Computed values

amorphous In-Zn oxide (In:Zn = 1:3), O atom (bonded to 1 In and 3 Zn; 3.39 Å from the defect) at an O vacancy holding one H (charge -1; as H on metal; the missing O was bonded to 1 In and 3 Zn; nearest metals Zn at 1.9 Å, Zn at 2.0 Å, Zn at 2.1 Å, In at 2.2 Å and Zn at 3.1 Å) by HSE06 on r²SCAN geometries (remark: such values missed their lab check; a learned potential made the glass; it may ionize in a larger cell; metals trap two of the electrons, and in HSE06 such forms are almost never as stable as charge +1; the sign means little, as η is near 1) → ¹⁷O C_Q -2.11 MHz
low-density a-InGaZnO4 model with ρ = 5.53 g·cm⁻³, O atom (bonded to 1 In, 1 Ga and 1 Zn; 3.37 Å from the defect) at two interstitial H from a split H2 (charge 0; as one H on metal and a hydroxyl; the metals nearest to either H are Zn at 1.7 Å, Zn at 1.7 Å, Zn at 2.3 Å, Ga at 2.4 Å and Ga at 2.6 Å) by HSE06 on r²SCAN geometries (remark: such values missed their lab check; a learned potential made the glass) → ¹⁷O C_Q 5.03 MHz
amorphous indium gallium zinc oxide with an atomic ratio of In:Ga:Zn = 2:1:3, O atom (bonded to 1 In and 3 Zn; 3.44 Å from the defect) at an O vacancy with one H 2.6 Å away (charge -1; as H on metal; the missing O was bonded to 3 In and 1 Zn; the metals nearest to the vacant site are In at 1.8 Å, Zn at 2.3 Å, In at 2.3 Å, In at 2.6 Å and Zn at 2.8 Å) by DFT (r2SCAN) (remark: such values missed their lab check; a learned potential made the glass; it may ionize in a larger cell; metals trap two of the electrons, and in HSE06 such forms are almost never as stable as charge +1) → ¹⁷O C_Q 2.54 MHz, quadrupole asymmetry parameter η 0.46
amorphous indium gallium oxide with an atomic In:Ga ratio of 1:2, O atom (bonded to 2 In and 1 Ga; to 2 In and 2 Ga without the defect; 2.67 Å from the defect) at interstitial H (charge +1; as a hydroxyl; nearest metals Ga at 2.4 Å, In at 2.6 Å, In at 2.7 Å, In at 2.9 Å and Ga at 3.1 Å) by HSE06 on r²SCAN geometries (remark: such values missed their lab check; a learned potential made the glass) → ¹⁷O C_Q 5.09 MHz
amorphous gallium zinc oxide with an atomic Ga:Zn ratio of 5:1, O atom (bonded to 3 Ga; 3.74 Å from the defect) at an O vacancy (charge +2; the missing O was bonded to 3 Ga; nearest metals Ga at 1.9 Å, Ga at 2.2 Å, Ga at 2.3 Å, Ga at 3.0 Å and Ga at 3.5 Å) by HSE06 on r²SCAN geometries (remark: such values missed their lab check; a learned potential made the glass) → ¹⁷O C_Q 3.71 MHz
amorphous indium gallium zinc oxide with an atomic ratio of In:Ga:Zn = 1:3:2, O atom (bonded to 1 In and 2 Ga at 1.82 to 2.11 Å), defect-free, quenched sample 6 by DFT (r2SCAN) (remark: such values missed their lab check; a learned potential made the glass) → ¹⁷O C_Q 4.23 MHz, quadrupole asymmetry parameter η 0.30
amorphous In-Ga oxide (In:Ga = 1:5), O atom (bonded to 3 Ga; 2.73 Å from the defect) at an O vacancy (charge 0; the missing O was bonded to 3 Ga; nearest metals Ga at 1.5 Å, Ga at 1.6 Å, Ga at 2.1 Å, Ga at 3.3 Å and Ga at 3.4 Å) by DFT (r2SCAN) (remark: such values missed their lab check; a learned potential made the glass) → ¹⁷O C_Q 5.38 MHz, quadrupole asymmetry parameter η 0.36
amorphous In-Ga-Zn oxide (In:Ga:Zn = 3:1:1), O atom (bonded to 3 In and 1 Ga; 3.80 Å from the defect) at interstitial H (charge +1; as a hydroxyl; nearest metals In at 2.4 Å, Zn at 2.6 Å, In at 2.6 Å, In at 2.9 Å and Ga at 3.0 Å) by HSE06 on r²SCAN geometries (remark: such values missed their lab check; a learned potential made the glass) → ¹⁷O C_Q -2.74 MHz
amorphous indium gallium oxide with an atomic In:Ga ratio of 3:1, O atom (bonded to 2 In and 1 Ga; to 3 In and 1 Ga without the defect; 3.07 Å from the defect) at an O vacancy with one H 3.7 Å away (charge -1; as H on metal; the missing O was bonded to 2 In and 1 Ga; the metals nearest to the vacant site are In at 2.0 Å, In at 2.0 Å, In at 3.4 Å, In at 3.4 Å and In at 3.5 Å) by HSE06 on r²SCAN geometries (remark: such values missed their lab check; a learned potential made the glass; metals trap two of the electrons, and in HSE06 such forms are almost never as stable as charge +1) → ¹⁷O C_Q 4.43 MHz
amorphous In-Zn oxide (In:Zn = 1:2), O atom (bonded to 4 Zn; 3.05 Å from the defect) at an O vacancy with two H 4.1 and 4.2 Å away (charge 0; as two H on metals; the missing O was bonded to 4 In; the metals nearest to the vacant site are In at 2.3 Å, In at 2.6 Å, In at 2.6 Å, In at 2.8 Å and Zn at 3.0 Å) by LAK on r²SCAN geometries (remark: such values missed their lab check; a learned potential made the glass) → ¹⁷O C_Q 2.64 MHz
amorphous indium gallium zinc oxide with an atomic ratio of In:Ga:Zn = 1:4:1, O atom (bonded to 3 Ga and 1 Zn; 2.94 Å from the defect) at an O vacancy (charge +2; the missing O was bonded to 2 Ga and 1 Zn; nearest metals Ga at 2.3 Å, Zn at 2.4 Å, Ga at 2.6 Å, Ga at 3.5 Å and Ga at 3.6 Å) by HSE06 on r²SCAN geometries (remark: such values missed their lab check; a learned potential made the glass) → ¹⁷O C_Q 4.58 MHz
amorphous indium gallium zinc oxide with an atomic ratio of In:Ga:Zn = 4:1:1, O atom (bonded to 2 In and 1 Ga; 3.15 Å from the defect) at an O vacancy (charge 0; the missing O was bonded to 2 In, 1 Ga and 1 Zn; nearest metals Zn at 1.7 Å, Ga at 2.0 Å, In at 2.4 Å, In at 2.6 Å and Ga at 3.2 Å) by DFT (r2SCAN) (remark: such values missed their lab check; a learned potential made the glass) → ¹⁷O C_Q 5.44 MHz, quadrupole asymmetry parameter η 0.29